{"compound": "vacuum-separated HfO2 (001) slab containing 4 cation planes and constructed from the antipolar orthorhombic structure (space group Pbca)", "system": "pristine surface, indexed using lattice parameters 10.0, 5.2 and 5.0 Å", "method": "r2SCAN+rVV10", "remark": "not checked against measurements; the k-mesh can miss a band edge", "ionisation energy (mean of both faces) [eV]": 6.36, "electron affinity (mean of both faces) [eV]": 1.81, "calculated band gap (counting any surface states) [eV]": 4.55}
{"compound": "InGaZnO4 in the amorphous state", "system": "O atom (neighbours Ga at 1.88 Å (which has 4 O), Zn at 2.04 Å (4 O), Zn at 2.04 Å (5 O), In at 2.14 Å (5 O)), melt-quench model no. 6, without defects", "method": "r²SCAN", "remark": "not checked against measurements; a learned potential made the glass", "initial-state O 1s binding-energy shift (relative to its element's mean in the defect-free film) [eV]": 0.71}
{"compound": "the Al vacancy on Al-terminated CsCl-type RhAl(111)", "system": "ideal cut, lowest-energy termination", "method": "RPBE + transition-state theory with r2SCAN vibrations", "remark": "the same calculation in r2SCAN missed its lab check on pure metals' adatoms; this ideal face wouldn't be stable in equilibrium", "log10 of the defect's own diffusion coefficient in cm²/s at 300 °C": -12.5, "log10 of the surface mass-transport diffusivity δD in cm³/s at 100 °C (stoichiometric crystal)": -32.7, "log10 of the surface mass-transport diffusivity δD in cm³/s at 300 °C (stoichiometric crystal)": -24.6, "log10 of the surface mass-transport diffusivity δD in cm³/s at 400 °C (stoichiometric crystal)": -22.3}
{"compound": "(101)-oriented alpha-cristobalite SiO2 with 4.9 Q3 Si-OH surface sites per nm²", "system": "band of the Hf-N stretch of N bonded to two C and Hf (mixed with the rock of CH3 bonded to N; one mode per cell) at the reacting site before the step O-Hf(C5H5)(NMe2)2* → O-HfH(C5H5)(NMe2)* + MeN=CH2 (earlier: HfCp(NMe2)3 binds at O-H and loses NMe2 as HNMe2), computational cell 1.6 nm² in area", "method": "GGA-PBEsol", "mean length of the stretching bonds [Å]": 2.006}
{"compound": "Ga2O3 in the amorphous state", "system": "Ga atom (bonded to 4 O; 3.91 Å from the defect) at interstitial H (charge +1; as a hydroxyl; nearest metals Ga at 2.4 Å, Ga at 2.5 Å, Ga at 2.6 Å, Ga at 2.6 Å and Ga at 2.7 Å)", "method": "r²SCAN", "remark": "such values missed their lab check; a learned potential made the glass", "quadrupole coupling C_Q of ⁷¹Ga [MHz]": -5.2, "field-gradient asymmetry η": 0.40}
{"compound": "a-InGaZnO (In:Ga:Zn = 1:2:1)", "system": "O atom (bonded to 1 In, 2 Ga and 1 Zn at 1.95 to 2.16 Å), melt-quench model no. 3, without defects", "method": "LAK on r2SCAN geometries", "remark": "such values missed their lab check; a learned potential made the glass", "quadrupole coupling C_Q of ¹⁷O [MHz]": 2.33}
{"compound": "elementary step SiH2OC(CH3)(CHC(CH3)(O))(ads) → acac(ads) + SiH2(ads) on the Ni(111) surface", "system": "acac: acetylacetonate", "method": "rev-vdW-DF2", "remark": "this method missed its lab check; the saddle has no imaginary mode on a rigid slab", "activation barrier from the adsorbed reactant [eV]": 0.61}
{"compound": "H-terminated Si(001)-(2×1) under +3.0% biaxial strain", "system": "neutral Sb atom on Si's site, slab model with a 2.51 nm² lateral cell", "method": "r2SCAN+rVV10", "remark": "this method missed its lab check", "segregation energy from the ninth atomic layer to the sixth atomic layer (negative if favourable) [eV]": -0.03, "segregation energy from the ninth atomic layer to the top atomic layer, with that site's H gone to the gas as ½ H2 (negative if favourable) [eV]": -0.93}